Simulation summary

We ran DFT (r2SCAN) on SnTaSc [P4/nmm] and found that its field gradient Vzz (Sc) is -2.31 ×10²¹ V/m², its field gradient's asymmetry (Sc) is 0.00, its quadrupole coupling size (Sc) is 12.3 MHz, its highest NQR line (Sc) is 2.64 MHz, its field gradient Vzz (Ta) is 10.3 ×10²¹ V/m² and its field gradient's asymmetry (Ta) is 0.00.